DFT results

## initially bare TiN(100), then modified (added O: 22.4 per nm²), recoil ejection of Ti from the surface, kick along the outward normal to the Ti atom, which has 5 Ti-O bonds to the surface and lies 2.15 Å below the highest atom, 0.71 nm² cell at 0 K
DFT-r2SCAN results
⟨d(Ti-O)⟩ to the surface before the kick: 1.93 Å
atoms-in-molecules (AIM) charge on the kicked Ti before the impulse: 2.18 e
pre-recoil average Bader net charge of the oxygen atoms bonded to it: -1.15 e